Calculated properties

With r2SCAN disordered spins, we obtain for Ga₂Fe₆C (P4/mmm) (transition: Curie) a T_C^MFA (disordered spins) of 1316 K.
With r2SCAN, we obtain for the Al₃Co₇ (105) surface (P4/mmm) an E_surf of 2.3 J/m².
Calculations on the Ni₂Co (110) surface (Immm) with r2SCAN yield a WF of 5.0 eV.
With r2SCAN+rVV10, we obtain for Na2TeO4 (P21/c) a density of 4.35 g/cm3, an energy relative to competing phases of -16 meV per atom and an E_coh of 3.91 eV per atom. In experiments on Na2TeO4 (orthorhombic, Pbcn), the density is 4.28 g/cm³ (measured density).
With r2SCAN, we obtain for the V₃B₂ (111) surface (P4/mbm) an E_surf of 3.8 J/m².
Calculations on elpasolite Rb2NaAlF6 (Fm-3m) with r2SCAN yield a lattice thermal conductivity along the most conductive direction at 300 K (BTE, r2SCAN) of 2.93 W/m-K.
With r2SCAN, we obtain for ZnCdTeS (R3m) an atomic volume of 27 Å³ per atom.
With r2SCAN+rVV10, we obtain for the (001) surface of CaY2Se2S2 (Pnma) an E_surf of 0.6 J/m².
With r2SCAN, we obtain for PdRhLaGe₂ (P4/nmm) a heat of formation of -0.9 eV per atom.
Calculations on alpha-V₂Zn₃O₈ with r2SCAN yield an atomic volume of 11 Å³ per atom.
Calculations on Bi₃SnZnLa₂ (P4̄m2) with r2SCAN+rVV10 yield an atomic volume of 30 Å³ per atom.
Calculations on CuSmSb₂ (P4/nmm) with PBEsol (remark: 4f moments left out) yield a net magnetic moment μ of 0.0 Bohr magnetons per atom.
Calculations on the BiNbTi₂ (201) surface (P4₂/mmc) with r2SCAN yield an E_surf of 1.5 J/m².
With r2SCAN+rVV10, we obtain for Ti₂P₂O₁₂S (Pc) an atomic volume of 12 Å³ per atom.
With r2SCAN, we obtain for the NiAs-type MgTe (101̄2) surface (P6₃/mmc) an E_surf of 0.4 J/m².
With r2SCAN, we obtain for Al₇Mg (Fm3̄m) an atomic volume of 17 Å³ per atom.